First-principles data

r2SCAN meta-GGA predicts that Y3MgPd4 (P4/mmm) has a reflectivity for light of wavelength 450 nm of 34 %, a reflectivity for light of wavelength 550 nm of 52 %, a reflectivity for light of wavelength 633 nm of 70 % and a reflectivity for light of wavelength 650 nm of 72 %.
r2SCAN meta-GGA predicts that Co1 Hf1 Rh1 Zr1 (F-43m) has a reflectivity for light of wavelength 450 nm of 42 %, a reflectivity for light of wavelength 550 nm of 47 %, a reflectivity for light of wavelength 633 nm of 51 % and a reflectivity for light of wavelength 650 nm of 50 %.